DFT results

vdW-DF2 gives Hf7ZrC4S2O2 (Pm) (remark: doubtful: it includes the strain energy of another functional's geometry) an energy of mixing from Zr4C2SO and Hf4C2SO in the R-3m structure of -2.682 meV/atom.